Simulation summary

When a substitutional lead impurity at the copper site (Pb_{Cu}) in BeCu2SiS4 in No. 121 (1-in-10 replacement) is calculated with DFT-r2SCAN, the lattice parameter a is 5.018 Å, the lattice constant c is 10.95 Å, the mean distance between the dopant and its 4 nearest neighbours is 2.726 Å and the ΔV/V (per-atom volumes) is 3.837 %.
When Nb3AsTe3 in No. 176 is calculated with DFT-r2SCAN, the lattice parameter a is 10.49 Å and the lattice constant c is 3.584 Å.
When a substitutional bromine impurity at the tellurium site (Br_{Te}) (site 3 of 5) in ordered BiSbSe0.5Te2.5 in No. 8 (1-in-15 replacement) is calculated with rev-vdW-DF2, the lattice parameter a is 7.520 Å, the lattice parameter b is 4.399 Å, the lattice constant c is 19.91 Å, the mean distance between the dopant and its 3 nearest neighbours is 3.130 Å and the ΔV/V (per-atom volumes) is -0.248 %.
We ran DFT-r2SCAN on Pd substituting for Cd in CdO in Fm-3m (1 in 16) and found that its lattice parameter a is 4.696 Å, its mean distance between the dopant and its 6 nearest neighbours is 2.291 Å and its ΔV/V (per-atom volumes) is -0.610 %.
We ran DFT-HSE06 on a substitutional tin impurity at the antimony site (Sn_{Sb}) in LiTl2SbCl6 in No. 12 (1-in-4 replacement) and found that its lattice parameter a is 12.64 Å, its lattice parameter b is 7.320 Å, its lattice constant c is 7.399 Å, its mean distance between the dopant and its 6 nearest neighbours is 2.615 Å and its ΔV/V (per-atom volumes) is -0.430 %.
We ran DFT-r2SCAN on V2AlN in No. 166 and found that its lattice parameter a is 2.856 Å and its lattice constant c is 19.95 Å.
When Ru3Rh in No. 194 is calculated with DFT-r2SCAN, the lattice parameter a is 5.407 Å and the lattice constant c is 4.275 Å.
We ran DFT-HSE06 on Se substituting for O (site 1 of 4) in MgHfTi2O7 in C2 (1 in 21) and found that its lattice parameter a is 6.372 Å, its lattice parameter b is 8.954 Å, its lattice constant c is 5.208 Å, its mean distance between the dopant and its 3 nearest neighbours is 2.522 Å and its ΔV/V (per-atom volumes) is 2.360 %.